Calculated properties

compound  system  theory  remark  result
hydroxylated α-Al2O3 (0001) facet with bridge-bonded OH at a surface concentration of 15.3/nm²  Al atom (in C2H5Al; bonded to 2 C, and to 2 O of the surface) of the adsorbed product of the step O-AlMe2* + O → O-AlMe(CH2)* + OH (earlier: AlMe3 monomer binds at O-H and loses Me as CH4), at a coverage of 0.73/nm²  PBEsol ΔSCF on r²SCAN+rVV10 geometries  not checked against measurements; the product may have lower forms  Al 2p3/2 chemical shift referenced to Al bonded to 3 C in trimethylaluminum (TMA) vapor -2.17 eV
amorphous HfO2 with 6.7 OH per nm²  Al atom (in C4H10AlO; bonded to O and C, and to 2 O of the surface) of the adsorbed product of the step O-H* + AlMe2(OiPr) → O-AlMe(OiPr)* + CH4, coverage 0.84 per nm²  PBEsol ΔSCF on r²SCAN+rVV10 geometries  not checked against measurements; one small patch, and a learned potential made the glass; the product may have lower forms  EB(Al 2p3/2) − EB(Al 2p3/2 of gaseous AlMe2(OiPr), site bonded to O and 2 C) -1.56 eV
clean (10-10) surface of AlN  surface Al atom (bonded to 3 N, and to C of the adsorbate; 0.1 Å above the adsorbate-free surface's top heavy atom) beside the adsorbed product of the step ZnEt2 → ZnEt* + Et*, at a coverage of 1.08/nm²  PBEsol ΔSCF on r²SCAN+rVV10 geometries  its lab check passed, but had no case like this; the product may have lower forms  ΔEB(Al 2p3/2) relative to the substrate line 0.00 eV